DFT results

Mg3MnH7 [P63/mmc], (21-30) surface, ending in half a plane of H over 2 H (out of Mg2H3), Mg2H (out of Mg2H3), half a plane of H and Mg2Mn2, from the bulk band edges by HSE06 => ionization potential 4.96 eV
RbBe2(BO3)F2 [R-3c], neutral Rb vacancy, Rb-rich by r²SCAN => formation energy 6.91 eV
(100) CaCu3O4 surface [Pm-3n, no. 223], outermost layer a half layer of CaCu2, subsurface CuO4 by r²SCAN => work function φ 2.97 eV
(001) Sb17S27 surface [P1, no. 1], outermost layer 2 S (out of 3 S), subsurface 3 Sb by r²SCAN+rVV10 => work function φ 5.08 eV
zinc hexafluoroantimonate (ZnSb2F12) [P-1, no. 2], (011) surface, outermost layer F, subsurface F and F, from the bulk band edges by r²SCAN+rVV10 => ionization potential 11.47 eV
CaAl2Te4 [P4/nbm, no. 125], F replacing Te (F(Te)) by HSE06 (remark: further charges may be stable) => (+/−) defect level above the top of the valence band 1.76 eV, (+/−) defect level below the bottom of the conduction band 0.22 eV
c-boron nitride, H–vacancy defect pair (H(i)–Va(N)) by r²SCAN (remark: v_N–H_i can rearrange into a lower defect; v_N can rearrange into a lower defect) => Eb for Va(N)⁺ + H(i)⁰ -> (Va(N)–H(i))⁺ (energy released on pairing) 4.05 eV, Eb for Va(N)⁺ + H(i)⁻ -> (Va(N)–H(i))⁰ (energy released on pairing) 4.59 eV
(100) Mg6HfS8 surface [Fm-3m, no. 225], outermost layer Mg4S4, subsurface Mg2HfS4, from the bulk band edges by r²SCAN => EA 2.95 eV
V3Te4 [C2/m], dilute Fe solute by r²SCAN (remark: it replaces V) => solution energy at the solubility limit 0.43 eV, solute relaxation volume -1.2 Å³ per solute atom, impurity magnetic moment 3.2 μ_B
indium gallium zinc oxide (InGaZnO4) [P2/m, no. 10], vacancy–Al defect pair (Va(Zn)–Al(Zn)), ordered alloy structure by r²SCAN => Eb for Al(Zn)⁺ + Va(Zn)²⁻ -> (Al(Zn)–Va(Zn))⁻ (energy released on pairing) 0.91 eV
Mg30CdZnO32 [P4/mmm, no. 123], neutral vacant O site (Va(O)), 2h position, fractional coordinates 0.5, 0.5, 0.26, under oxygen-rich conditions by r²SCAN => E_f (unrelaxed) 6.05 eV, net magnetic moment change Δμ 0.0 μ_B
SrAs2O6 [P-31m, no. 162], H interstitial (H(i)) by DD-RSH-CAM => (+/−) defect level above the top of the valence band 6.15 eV, (+/−) defect level below the bottom of the conduction band 1.46 eV